DFT results

amorphous In-Zn oxide (In:Zn = 5:1), O atom (bonded to 3 In at 2.10 to 2.17 Å), defect-free, quenched sample 2 by LAK on r2SCAN geometries (remark: such values missed their lab check; a learned potential made the glass) -> C_Q (e²qQ/h) of ¹⁷O 5.58 MHz
interstitial H near the interface of SiO2 on Si(110), 1.5 Å into the Si from interface 1, bonded to 2 Si at charge +1, bonded to 1 Si at charge -1 by DFT-HSE06 (remark: one site in one model; a metastable level; its depth differs with its charge; this method missed its lab check; includes rebonding) -> ε_vert(-1→0) − EV(Si) 0.25 eV, energy gained by relaxing the defect in charge state 0 from the geometry of charge state -1 0.46 eV, configuration-coordinate difference ΔQ between the 0 and -1 charge states 6.3 amu^½ Å
substitutional Sn on the W site in freestanding 2H-WSe₂ monolayer by r2SCAN+rVV10 (remark: a lower bound, as the guest's own compounds aren't counted; not checked against measurements) -> neutral-state formation energy at W-rich chemical potentials, with alpha-phase tin as the Sn source 4.17 eV, neutral-state formation energy at Se-rich chemical potentials, with alpha-phase tin as the Sn source 2.55 eV
ZnInGaO₄ (indium gallium zinc oxide) in R3m, point defect P_{Ga}, ordered host, defect in charge state +2 by DFT-r2SCAN -> radial distance R of the 3 nearest O atoms from P 1.60 Å, longitudinal force constant ΦL(P–O) for the 3 O atoms nearest to P 17.5 eV/Å², P–O distance (4th nearest O atom) 1.73 Å, spring constant along the line from phosphorus to the 4th closest oxygen atom 2.3 eV/Å², P–O distance (5th nearest O atom) 1.83 Å, spring constant along the line from phosphorus to the 5th closest oxygen atom -1.9 eV/Å²
low quartz (silica), point defect Fe_{Si} by DFT-HSE06 (remark: this method missed its lab check on levels) -> luminescence band width at 300 K for capture of an electron by the defect with charge 0 0.94 eV
bare TiN(100), reaction [C4H9S]* + MoO2Br2 → Br* + [C4H9S]MoO2Br at a full inhibitor layer of butanethiol (bound by BuSH → C4H9S* + ½ H2; 5.6 per nm²), 1.78 nm² cell, gas at 10 Pa by transition-state theory on rev-vdW-DF2//r2SCAN+rVV10 (remark: not checked against measurements; from a constrained structure, not a true saddle; the reference layer relaxed to a lower form; the top may be a constrained point on the way into the layer; with estimated vibrations) -> log10 of the forward rate constant from the adsorbed state (s⁻¹) at 400 °C -3.0
NiSi(010) (bare, space group Pnma, shortest axis b), reaction HfCl4 → HfCl3* + Cl* at a full inhibitor layer of butanethiol (bound by BuSH → C4H9S* + H*; 4.4 per nm²), supercell area of 1.13 nm² by optB88-vdW//r2SCAN+rVV10 (remark: not checked against measurements; from a constrained structure, not a true saddle; the slab has a lower form) -> transition-state energy referenced to the reactants at infinite separation 0.22 eV, transition-state energy relative to the adsorbed state 1.02 eV, ΔETS = ETS(with inhibitor) − ETS(without inhibitor), best site on each surface 1.48 eV
thermal-mode ALD Ir on Ir(111) (precursor: IrF₆, co-reactant: B₂H₆), doses: 10 Pa for 2 s then 100 Pa for 10 s, with 5 s purges by a mean-field microkinetic model on r2SCAN+rVV10//rev-vdW-DF2 (worse than guessing on published processes) (remark: this model missed its lab check; saturation is unsure, as dense layers rebuild the surface; no growth of Ir; that may be false, as this functional puts deposition too far uphill) -> net per-cycle Ir growth at 200 °C 0.017 atoms/nm², net per-cycle Ir growth at 300 °C 0.025 atoms/nm²
SiC (silicon carbide) in P6₃mc, V on Si's site at the quadruple Shockley stacking fault (4,4) on (0001), polytype 4H, Zhdanov numbers along the outward normal of the Si face, net charge +1 by r2SCAN (VASP) (remark: not checked against measurements; uncertain by about 0.01 eV from the potential step across the fault) -> energy change on moving the guest from a bulk cubic site on its lower-energy side of the polar fault to the site nearest the fault plane (negative if bound) 0.125 eV, energy change on moving the guest from a bulk cubic site on its lower-energy side of the polar fault to the lowest-energy site near the fault (negative if bound) 0.081 eV
Mo in Im-3m, jump of one solute Mn atom into a neighboring Mo vacancy, 2.73 Å jump with fractional vector 0.5, 0.5, 0.5 by r2SCAN + a wind-force scattering model (remark: this method missed its lab check; the functionals differ widely; its sign is often wrong in transition metals) -> electromigration wind-force coefficient K, Z*_wind × ρ, with j parallel to the jump vector (negative = force in the direction of electron flow) -34 micro-ohm cm
excess oxygen atom in a-Ta₅₀C₂₅N₂₅, one simulation box, energy maximum along the lowest-barrier percolating route, surrounded by Ta at 2.04, 2.08 and 2.09 Å by DFT-r2SCAN (remark: a learned potential made the glass; no mode is imaginary here, as the unstable one also moves the host) -> lowest of the three local vibrational mode (LVM) frequencies of O in the frozen host 67 1/cm, frozen-host O vibrational frequency ν2 (second of three in ascending order) 423 1/cm, vibration frequency of the stiffest of the three oxygen modes in a static host 677 1/cm
the gas-phase protolysis BCl3 + CH3CH(CH3)OH → BCl2OCH(CH3)2 + HCl by CCSD(T)//ωB97X-D3(BJ) -> 298 K reaction enthalpy -72.6 kJ mol⁻¹
bulk tetragonal (P42/nmc) HfO2 by LDA on r2SCAN+rVV10 geometries (remark: not checked against measurements) -> E_rel (reference: bulk monoclinic P21/c) 114.6 meV per cation
extra Al atom in borophosphosilicate glass with 3 B and 2 P per 14 Si, net charge 0, mean of per-cell minimum-energy sites by PBEsol on r2SCAN geometries (remark: not checked against measurements; the glass is a bond-switching model) -> E_sol vs. bulk Al -0.75 eV, formation energy with μ_Al set to the energy of an isolated Al atom -4.56 eV
perovskite SrTiO₃:La,Al (1 La_Sr + 1 Al_Ti per 4 f.u.), lowest arrangement found, (110) film at -2% biaxial strain, space group Pm, pseudocubic axes a ≤ b by DFT (LDA) (remark: not checked against measurements; for one orientation of the dopants; omits the quantum motion that keeps real SrTiO3 non-polar; includes local shifts around the defects) -> mean Ti polar displacement ⟨ua⟩ 0.007 Å, b component of the average Ti polar displacement 0.007 Å, mean polar displacement Δ_Ti along c 0.010 Å
Al₃Ir in P6₃/mmc, point defect Irᵢ by r2SCAN + transition-state theory with r2SCAN vibrations (remark: this method missed its lab check on diffusion in compounds; a lower path may exist; may depend on the cell's size; may not be converged with the cell's size; the crystal distorts easily, so it may depend on the cell) -> log10 of the defect diffusivity in the basal plane in cm²/s at 300 °C -10.5
clean Mo(110) vs. a-Si₃N₄ bearing 4.3 NH₂/nm² and 4.3 NH/nm², initial uptake of Mo(CO)6 after the inhibitor pyridine (100 Pa; a full layer wherever it stays), partial pressure of the precursor: 10 Pa by transition-state theory on rev-vdW-DF2//r2SCAN+rVV10 (no better than guessing on published processes) (remark: this method missed its lab check on sticking probabilities; first steps on ideal surfaces, not a film's selectivity; one patch of a glass that a learned potential made; the slab has a lower form; this approach missed its lab check on selectivity; uptake on Mo(110) is rough) -> log10 of the uptake rate ratio of Mo(110) to Si₃N₄ at 150 °C -30.3, log10 of the uptake rate ratio of Mo(110) to Si₃N₄ at 250 °C -25.1, log10 of the uptake rate ratio of Mo(110) to Si₃N₄ at 350 °C -21.6
bare (100)-oriented silicon surface with asymmetric dimers in a primitive (2×2) pattern, Ga atom (bonded to Si of the surface) of reacted GaCl3 (split into Ga (on Si) and 3 × Cl (on Si)), θ = 0.85 nm⁻² by r2SCAN ΔSCF on r2SCAN+rVV10 geometries (remark: its lab check passed, but had no case like this; its calibration, in a metal, may not carry over; other products may be lower) -> Ga 2p3/2 BE (vs. E_vac of the adsorbate-free surface, one-point calibration to experiment) 1122.85 eV
reaction Ru(cymene)(tmm)(g) + 38 O3(g) → Ru(s) + 14 CO2(g) + 38 O2(g) + 10 H2O(g), cymene: p-cymene, tmm: trimethylenemethane by RPBE//rev-vdW-DF2 (remark: this method missed its lab check, putting depositions too far uphill) -> reaction energy (electronic) -134.08 eV, reaction free energy ΔG(T = 200 °C, pi = 1 bar for each gas) -149.40 eV, reaction free energy ΔG(T = 300 °C, pi = 1 bar for each gas) -152.72 eV, reaction free energy ΔG(T = 400 °C, pi = 1 bar for each gas) -155.96 eV
the (01-12) twin boundary in corundum Al2O3 by DFT-HSE06 (remark: not checked against measurements) -> work of separation per unit area 2.88 J/m^2
freestanding (100)-oriented film of rocksalt MgO (Fm-3m, 8 cation layers thick), 2×2 slab, coverage of 2 HCl per 35 Å² on each face by r2SCAN+rVV10 (remark: not checked against measurements; sensitive to the arrangement of H) -> abs(E_vac(top face) − E_vac(bottom face)) 1.64 eV, ionization energy shift with respect to the bare film (referenced to the bulk band edge, average of both faces) 3.46 eV
LaPtSn in P-62m, r2SCAN structure by DFT-PBEsol -> product of bulk resistivity and electron mean free path for current along a, with constant mean free path 66.8 ×10⁻¹⁶ Ω m², resistivity–mean free path product for transport along c, constant-λ approximation 25.4 ×10⁻¹⁶ Ω m², constant-mean-free-path ρλ (harmonic mean over the three principal axes) 43.3 ×10⁻¹⁶ Ω m²
amorphous In-Ga-Zn-O (In:Ga:Zn = 3:1:1), O atom (bonded to 2 In and 2 Ga; 2.84 Å from the defect) at an O vacancy holding one H (charge +1; as H on metal; the missing O was bonded to 3 In; nearest metals In at 2.1 Å, In at 2.1 Å, In at 2.1 Å, Ga at 3.5 Å and In at 3.8 Å) by DFT-r2SCAN (remark: such values missed their lab check; a learned potential made the glass) -> C_Q (e²qQ/h) of ¹⁷O 4.29 MHz, EFG asymmetry parameter η 0.58
the gas-phase ion-pair formation e⁻ + C2F5Cl → CF2ClCF2⁺ + F⁻ + e⁻, parent molecule: chloropentafluoroethane by CCSD(T)//ωB97X-D3(BJ) (remark: not checked against measurements) -> 0 K thermochemical limit for the reaction 10.94 eV